Mg$_2$GeO$_4$ [I$\bar{4}$2d, tetragonal] by DD-r2SCANH => calculated minimum direct energy gap 7.027 eV; vs experiment: Mg2GeO4 (spinel, Fd-3m): optical gap = 5.1 eV (film, spectroscopic ellipsometry)
SrMnPb [P4/nmm, tetragonal], at the lattice parameters of SrMnGe by PBEsol+SOC => total magnetic moment per atom 0.9 μB/atom